The H-vacancy pair (H_i–V_O) in zircon-type hafnium silicate (charge state -1) was studied in DFT-r2SCAN (remark: such values missed their lab check; the frozen core may make Si's shifts 10 to 20% too large), where its initial-state Si 2p binding-energy shift from the perfect crystal (one atom 1.8 Å from the defect's centre) equals -1.10 eV and its initial-state Si 2p binding-energy shift from the perfect crystal (one atom 3.1 Å from the defect's centre) equals -0.23 eV.
The B-B pair (B_Si–B_C) in 4H-silicon carbide (4H host, defect charge 0, C site (C–Si 4 × 1.89 Å) and Si site (Si–C 4 × 1.89–1.90 Å)) was studied in DFT-r2SCAN (remark: such values missed their lab check), where its initial-state Si 2p binding-energy shift from the perfect crystal (mean over 2 atoms 3.8 Å from the defect's centre) equals 0.15 eV, its initial-state C 1s binding-energy shift from the perfect crystal (mean over 2 atoms 4.0 Å from the defect's centre, the lower in value of 2 sorts there) equals 0.09 eV and its initial-state C 1s binding-energy shift from the perfect crystal (one atom 4.0 Å from the defect's centre, the higher in value of 2 sorts there) equals 0.17 eV.
The Zr-Mg pair (Zr_Si–Mg_Si) in alpha-quartz silica [P3221] (charge state -2) was studied in DFT-r2SCAN (remark: such values missed their lab check), where its initial-state Si 2p binding-energy shift from the perfect crystal (one atom 4.8 Å from the defect's centre) equals -1.53 eV and its initial-state O 1s binding-energy shift from the perfect crystal (one atom 4.9 Å from the defect's centre) equals -1.30 eV.
The Te-Pt pair (Te_Si–Pt_Si) in diamond cubic silicon [Fd-3m] (charge state +2) was studied in DFT-r2SCAN (remark: such values missed their lab check; one k-point can split like atoms by about 0.3 eV; the frozen core may make Si's shifts 10 to 20% too large), where its initial-state Si 2p binding-energy shift from the perfect crystal (one atom 3.1 Å from the defect's centre, the lower in value of 2 sorts there) equals 0.76 eV, its initial-state Si 2p binding-energy shift from the perfect crystal (mean over 2 atoms 3.1 Å from the defect's centre, the higher in value of 2 sorts there) equals 0.83 eV, its initial-state Si 2p binding-energy shift from the perfect crystal (mean over 3 atoms 3.2 Å from the defect's centre) equals 1.15 eV, its initial-state Si 2p binding-energy shift from the perfect crystal (mean over 7 atoms 4.0 Å from the defect's centre) equals 0.59 eV and its initial-state Si 2p binding-energy shift from the perfect crystal (mean over 3 atoms 4.9 Å from the defect's centre) equals 0.50 eV.